According to SevenNet-l3i5 (machine-learned potential), Ta4Nb7Mo (I4/mmm) (remark: without LO-TO splitting) has a highest Γ-point phonon frequency of 205 cm^-1.
According to HSE06, Ba2SSe (No. 123) has a calculated lowest direct band-gap energy E_dir of 2.982 eV.
At the r2SCAN level, HfS4Se4Sn2Ti (No. 1) (remark: doubtful: it includes the strain energy of another functional's geometry) shows a heat of formation of -0.94 eV atom⁻¹.
According to r2SCAN+D3(BJ), As4Se5 (P21/m) has a calculated lowest direct band-gap energy E_dir of 1.639 eV.
At the rigid-ion Morse (force field) level, TiSiO4 (Cmmm) shows a bulk modulus K of 268 GPa.
At the PET-MAD-S 1.6 (machine-learned potential) level, CaCu2Si (No. 194) shows a cell volume per atom of 17.9 Å^3/atom.
According to HSE06, Mo2PtTa (No. 131) has a calculated VBM–CBM gap of 0.00 eV.
According to LDA, AgCs2F5 (No. 123) has a cell volume per atom of 19.9 Å^3/atom.
At the r2SCAN level, SiTiV (No. 129) (+2% uniaxial strain along [100], other dimensions held) (remark: without LO-TO splitting) shows a highest Γ-point phonon frequency of 405 cm^-1.
At the MACE-MPA-0 (machine-learned potential) level, CdAg2TiS4 (I-4) (remark: without LO-TO splitting) shows a highest Γ-point phonon frequency of 360 cm^-1.
At the PBEsol level, AgPd2Zr (No. 139) shows an elastic tensor component C13 of 141.1 GPa, an elastic tensor component C33 of 253.7 GPa, an elastic tensor component C44 of 89.69 GPa, a direction-averaged Drude plasma frequency of 4.468 eV, an in-plane Drude plasma frequency of 4.543 eV and a Drude ħω_p (c-axis component) of 4.314 eV.
According to MS-B86bl, C2Hf3In2Zr (No. 156) has a calculated VBM–CBM gap of 0.00 eV.
According to HSE06, AlPd2Pt2 (No. 12) has a Debye temperature from elastic constants of 230.5 K.
According to r2SCAN, NbO4Y (No. 65) has a me* of 0.90 m_e.
At the PBEsol level, Ba2H8PdPt (No. 12) (remark: without LO-TO splitting) shows a highest Γ-point phonon frequency of 2076 cm^-1.
According to r2SCAN, BiMoN3 (No. 63) (-3% biaxial strain in the (001) plane, other dimensions held) has an E_strain of 23.49 meV per atom and an average in-plane stress (σxx + σyy)/2 (tensile > 0) of -9.681 GPa.